DFT results

In2Bi (P63/mmc) | PET-OMat-S (machine-learned potential) | formation energy: 0.0 eV/atom